First-principles data

- wurtzite AlN co-doped with 12.5% Mg and 12.5% Zr on the cation sublattice, with the dopants filling adjacent basal planes one after another, lowest unconstrained ferroelectric switching pathway identified for 48 f.u., Al36Mg6Zr6N48 supercell, zero external stress: r²SCAN (remark: not checked against measurements) polarization switching barrier 68.3 meV per formula unit
- the fifth transition state in the aqueous cleavage of the Si-N bond of Si(NH2)2-NH in the ring Si(NH2)2NH(SiH2NH)3 (a cluster model of silicon nitride) by HF with H3O⁺, 3 further explicit waters, etchant at 1 mol/L, its parts already together, associative path; at this point: Si-N breaks: B3LYP-D4/C-PCM Si(central)–N(leaving) bond length 2.888 Å, modulus of the imaginary frequency ωi 78 cm-1
- C on Hf's site near the interface of monoclinic HfO2(001) on amorphous SiO2, 0.4 Å into the monoclinic HfO2 from interface 2, at a site bonded to 7 O: TASK (remark: one site in one model; includes a wider rearrangement of the stack; involves a charge at which the stack's own anions bond to each other; the same calculation in HSE06 missed its lab check) effective U for charge state +1 -0.10 eV
- cubic OsAl intermetallic [Pm-3m], vacancy-assisted copper migration, substitutional on the Al site, paired with an Al vacancy, chemical potentials limited by the elemental phases or spontaneous vacancy formation, competing compounds neglected: r²SCAN (remark: this method missed its lab check; an upper bound; a lower path may be missing; diffusion in real samples may be far faster) Q with thermal equilibrium vacancies (Os-rich limit) 5.44 eV, Q with thermal equilibrium vacancies (Al-rich limit) 6.32 eV
- a-In–Ga–Zn–O with cation ratio In:Ga:Zn = 1:3:6, Zn atom (bonded to 4 O and 1 H; to 4 O without the defect; 1.87 Å from the defect) at an O vacancy holding one H (charge -1; as H on metal; the missing O was bonded to 2 Ga and 1 Zn; nearest metals Ga at 1.7 Å, Zn at 1.9 Å, Ga at 2.5 Å, Zn at 3.2 Å and Ga at 3.3 Å): r²SCAN (remark: such values missed their lab check; a learned potential made the glass; it may ionize in a larger cell; metals trap two of the electrons, and in HSE06 such forms are almost never as stable as charge +1) zinc-67 quadrupolar coupling C_Q -25.1 MHz, asymmetry ηQ of the quadrupole coupling tensor 0.67
- clean alpha-Al2O3 (0001), ordered monolayer of the phosphonic acid C6H2F5O3P (R-PO(OH)2 → RPO3H* + H*, R = pentafluorophenyl, H* on a surface anion): r2SCAN+rVV10 on rev-vdW-DF2 geometries (remark: this kind of calculation missed its lab check; at one density or more, protons moved, so the layer isn't quite the equation's product; at one density or more, includes a rearrangement of the surface) grafting density giving the lowest per-molecule energy (of 2.04, 2.56 and 3.41) 2.56 molecules/nm²
- bare Si0.5Ge0.5(100), with buckled dimers (p(2×2)), Zn atom (in C2H5Zn; bonded to C, and to Ge of the surface) of reacted ZnEt2 (split into C2H5Zn (on Ge) and C2H5 (on Si)), coverage 0.82 per nm²: PBEsol ΔSCF on r2SCAN+rVV10 geometries (remark: its lab check passed, but had no case like this; one random arrangement of the alloy; its calibration, in a metal, may not carry over; other products may be lower) Zn 2p3/2 core-level binding energy (CLBE, from the surface's pre-adsorption vacuum level, aligned to one measured peak) 1027.31 eV
- reaction Ru(Me-amd)2(CO)2* → Ru(Me-amd)2(CO)* + CO* on Ru(0001) precovered with 4.4 C2H5 per nm², 1.59 nm² cell, Me-amd: N,N'-dimethylacetamidinate: harmonic transition-state theory on r2SCAN+rVV10//rev-vdW-DF2 (remark: the same calculation in rev-vdW-DF2 missed its lab check on clean surfaces' barriers; the layer rearranges into a higher form than its reference, and a lower one may exist; the barrier may be too high, as the path starts above the reactants' lowest state; the search may have missed a lower arrangement of the layer; may be too fast, as any rise to the separated fragments isn't counted) log10 of the forward rate constant in s⁻¹ at 200 °C 6.6, log10 of the forward rate constant in s⁻¹ at 300 °C 7.7, log10 of the forward rate constant in s⁻¹ at 400 °C 8.5
- one Os adatom on pristine θ-TaN(0001) with Ta termination: rev-vdW-DF2 (remark: the same calculation in r2SCAN+rVV10 missed its lab check on barriers) minimum activation energy for surface diffusion by hopping 0.512 eV
- wurtzite ZnO [P63mc], Ir on Zn's site, in its lowest form at each charge: HSE06 (remark: not checked against measurements) hydrostatic strain-induced shift in formation energy for charge state q = +2 at ΔV/V = -1.5%, with EF at the valence band maximum 154 meV, hydrostatic strain-induced shift in formation energy for charge state q = +2 at ΔV/V = +1.5%, with EF at the valence band maximum -154 meV, ΔE_form (-2% biaxial strain, (001) plane, q = +2, EF at VBM) 360 meV, ΔE_form (+2% biaxial strain, (001) plane, q = +2, EF at VBM) -380 meV, ΔE_form (-1% strain, uniaxial stress ∥ [100], q = +2, EF at VBM, most stable orientation) 44 meV, ΔE_form (+1% strain, uniaxial stress ∥ [100], q = +2, EF at VBM, most stable orientation) -46 meV
- h-BN, nitrogen-on-boron antisite neighboring a beryllium substitutional on boron (NB–BeB), at the measured lattice, charge 0, Cs symmetry, atom: the defect's N, with 3 N as neighbours: PBEsol highest local vibrational mode (LVM) frequency with only this atom allowed to move 1116 cm-1
- amorphous In-Ga oxide (In:Ga = 3:1), O atom (bonded to 3 In and 1 Ga; 2.92 Å from the defect) at an O vacancy (charge 0; the missing O was bonded to 3 In and 1 Ga; nearest metals Ga at 1.6 Å, In at 2.0 Å, In at 2.3 Å, In at 2.7 Å and Ga at 3.4 Å): HSE06 on r2SCAN geometries (remark: such values missed their lab check; a learned potential made the glass; it may ionize in a larger cell) ¹⁷O quadrupolar coupling constant C_Q 1.67 MHz
- H-terminated Si(100)-(2×1) (one H per dimer atom), band of the antisymmetric N-C stretch of CH3 bonded to N (2 modes per cell) at the reacting site after the step Si-H* + HfCp(NMe2)3 → Si-Hf(C5H5)(NMe2)2* + HNMe2, cell covering 1.2 square nanometres: rev-vdW-DF2 (remark: not checked against measurements; the product may have lower forms) IR intensity per cell from the dynamic dipole normal to the surface 12 km/mol
- the gas-phase dissociative ionization e⁻ + SiMe3(tBu) → SiMe3⁺ + tBu + 2 e⁻: CCSD(T)//ωB97X-D3(BJ) (remark: not checked against measurements) thermodynamic threshold energy at 0 K 9.85 eV
- a Si dangling bond (backed by two Si and one Ge) near the interface of HfO2/SiO2 on Si0.75Ge0.25(001) strained to Si, 0.4 Å into the Si0.75Ge0.25 from interface 1, the upper (001) face of Si0.75Ge0.25 against SiO2, total charge 0, reaction: Si• + HCl → Si-Cl + H: HSE06 (remark: one path at one site in one model; the released atom ends up bonded, not free; an end point may not be fully relaxed; not checked against measurements) barrier for the forward reaction 1.28 eV
- bare monoclinic ZrO2(-111), surface O atom (bonded to 3 Zr, and to Zr of the adsorbate; 0.4 Å below the adsorbate-free surface's top heavy atom) beside intact adsorbed Zr(NEtMe)4, coverage 0.75 per nm²: r2SCAN ΔSCF on r2SCAN+rVV10 geometries (remark: its lab check passed, but had no case like this) O 1s core-level binding energy (CLBE, from the surface's pre-adsorption vacuum level, aligned to one measured peak) 534.92 eV, O 1s chemical shift referenced to the substrate's own O 1s line -0.23 eV, initial-state contribution to the O 1s core-level shift relative to the substrate peak -0.13 eV, final-state (screening) contribution to the O 1s binding energy shift from the substrate line -0.10 eV